An O atom (bonded to 2 Ga and 1 Zn; 1.66 Å from the defect) at interstitial H (charge -1; as a hydroxyl; nearest metals Ga at 2.4 Å, Ga at 2.4 Å, Ga at 2.7 Å, Zn at 2.8 Å and Ga at 3.1 Å) in amorphous oxide of Ga and Zn in the atomic ratio 2:1 was studied in r2SCAN meta-GGA (remark: not checked against measurements; a learned potential made the glass; metals trap two of the electrons; includes a lasting rearrangement of the glass; without the cell's charged background, about 0.2 eV higher per unit of positive charge; with the core hole its sign may differ), where its initial-state O 1s core-level binding energy shift relative to the O average in the defect-free film equals 0.45 eV and its O 1s binding energy shift in the initial-state approximation, relative to the same atom without the defect equals 0.70 eV.